GaAg2BO4 in I-4, tetragonal was studied in HSE06, where its lattice constant a equals 4.894 Å, its length of lattice vector c equals 7.547 Å, its crystal density equals 6.617 g/cm^3, its average nearest-neighbor distance equals 1.759 Å and its shortest interatomic contact equals 1.485 Å.

Within r²SCAN+D3(BJ), a Te dopant on a Se site (site 3 of 3) in Sb4Se3 in R-3m, rhombohedral (5.56% Te) is found to have a lattice constant a of 4.124 Å, a length of lattice vector c of 81.31 Å, an avg. dopant–NN distance (3 neighbors) of 2.999 Å and a volumetric strain based on volume per atom of 0.923 %.

Y3PdAg2 in P-3m1 was studied in r2SCAN, where its lattice constant a equals 5.060 Å and its length of lattice vector c equals 6.214 Å.

Within r2SCAN, L12 Fe3Ge is found to have a lattice constant a of 3.667 Å. In the lab, it shows a = 3.66 Å (cubic L1_2 (ε1)).

MgPb3S4 (magnesium lead sulfide) in C2/m, monoclinic was studied in PBEsol, where its lattice constant a equals 13.44 Å, its b equals 4.041 Å, its length of lattice vector c equals 7.107 Å, its crystal density equals 6.785 g/cm^3, its average nearest-neighbor distance equals 2.737 Å and its average distance between Mg and its 6 nearest neighbours equals 2.683 Å.

Within r2SCAN, Ba substituting for Sr in Sr2CaAl9 in R-3m (1 in 8) is found to have a lattice constant a of 5.760 Å, a length of lattice vector c of 27.13 Å, an avg. dopant–NN distance (16 neighbors) of 3.470 Å and a volumetric strain based on volume per atom of 0.668 %.

Within r2SCAN, nickel in Fm-3m, cubic is found to have a lattice constant a of 3.479 Å. Experiment gives it a = 3.52 Å.

Within r2SCAN, a Ca dopant on a Mg site in antifluorite magnesium germanide in Fm-3m, cubic (1 in 16) is found to have a lattice constant a of 6.422 Å, an avg. dopant–NN distance (4 neighbors) of 2.842 Å and a volumetric strain based on volume per atom of 2.685 %.